DFT results

a free-standing (112) film of 8 cation layers cut from tetragonal (P42/nmc) ZrO2 (indexed on a 3.6 × 3.6 × 5.2 Å cell, with 3 NH3 taken up on each face per 37 Å² cell) was studied in r2SCAN+rVV10 (remark: not checked against measurements; it may have no barrier to the lower form; some molecules are loosely bound and turn easily; sensitive to the arrangement of H; only metastable; the k-mesh can miss a band edge), where its electron affinity from the bulk CBM, averaged over both surfaces equals 0.93 eV.

Within RPBE//r2SCAN+rVV10, the reaction SiCl2(g) + H* → SiHCl2* (insertion in a surface bond) at a surface C atom at a step's edge on step-and-terrace 4H-SiC(0001) surface, H-covered, with a step height of one bilayer (2.62 nm² supercell) (remark: not checked against measurements) is found to have a surface reaction barrier from the adsorbed reactant, E$_{act}$ of 2.27 eV, an apparent barrier referenced to separated reactants of 2.47 eV, a reverse barrier of 2.64 eV and an overall energy barrier (largest rise from any state to a later one) of 2.47 eV.